Simulation summary

At the DFT (r2SCAN) level, Zn2CdMgTe4 (I-42m, #121) shows a magnetic moment per atom of 0.00 Bohr magnetons per atom. At the DFT (r2SCAN) level, Hf3C2Sb2 (P-3m1) shows a magnetic moment per atom of 0.00 Bohr magnetons per atom. At the DFT (r2SCAN) level, Al5GaSb6 (P31m, #157) shows a magnetic moment per atom of 0.00 Bohr magnetons per atom. According to r2SCAN+rVV10, BaCu2TiS4 (Ama2) has a magnetic moment per atom of 0.00 Bohr magnetons per atom. At the DFT (r2SCAN) level, BeGaAlGeN4 (I-4) shows a magnetic moment per atom of 0.00 Bohr magnetons per atom. According to DFT (r2SCAN), TaSc2C2Br (P-6m2, #187) has a magnetic moment per atom of 0.00 Bohr magnetons per atom. According to DFT (r2SCAN), WY2O6 (P212121, #19) has a magnetic moment per atom of 0.00 Bohr magnetons per atom. According to DFT (r2SCAN), NiTe (R3m, #160) has a magnetic moment per atom of 0.00 Bohr magnetons per atom. According to DFT (r2SCAN), gamma2-Al8Mn5 (R3m, #160) has a magnetic moment per atom of 0.28 Bohr magnetons per atom. According to DFT (r2SCAN), Hf2CaSrO6 (P42/nmc, #137) has a magnetic moment per atom of 0.00 Bohr magnetons per atom. According to DFT (r2SCAN), Cu2ScY (Fm-3m, #225) has a magnetic moment per atom of 0.00 Bohr magnetons per atom. At the DFT (r2SCAN) level, Ni2TbSb2 (P4/nmm, #129) (remark: 4f moments left out) shows a magnetic moment per atom of 0.00 Bohr magnetons per atom. According to r2SCAN+rVV10, Hg5Rh2As4 (P4/mnc, #128) has a magnetic moment per atom of 0.00 Bohr magnetons per atom. At the r2SCAN+U+rVV10 level, Ag15Co15In2Sb2O38 (P3) shows a magnetic moment per atom of 0.00 Bohr magnetons per atom. At the DFT (r2SCAN) level, Ir2LaSi2 (P4/nmm, #129) shows a magnetic moment per atom of 0.00 Bohr magnetons per atom. According to DFT (r2SCAN), InRhNiSc (F-43m, #216) has a magnetic moment per atom of 0.00 Bohr magnetons per atom.